At the HSE06 level, elpasolite Cs₂NaScBr₆ shows a calculated band gap of 4.54 eV.